Computed values

H-terminated Si0.5Ge0.5(100)-(2×1), one H per dimer atom, with added O at 3.3 nm⁻², recoil ejection of SiH from the surface, kick along the outward normal to the group SiH as a whole, which has 1 Si-Ge and 2 Si-O bonds to the surface and whose Si lies 1.36 Å below the highest atom, 1.22 nm² cell at 0 K, one trajectory after a recoil of 15.58 eV by r2SCAN molecular dynamics → rise of the SiH (at 5.35 fs) 0.53 Å, rise of the SiH (at 11.46 fs) 1.06 Å, rise of the SiH (at 17.97 fs) 1.53 Å, rise of the SiH (at 26.84 fs) 2.04 Å, rise of the SiH (at 37.93 fs) 2.56 Å, rise of the SiH (at 49.78 fs) 3.01 Å
initially bare Si(111), with adatoms and rest atoms (2×2), then modified (added H: 1.3 per nm²), recoil ejection of SiH from the surface, kick along the outward normal to the group SiH as a whole, which has 3 Si-Si bonds to the surface and whose Si lies 1.49 Å below the highest atom, 1.54 nm² cell at 0 K, one trajectory after a recoil of 9.114 eV by r2SCAN molecular dynamics → rise of the SiH (at 96.69 fs) 3.53 Å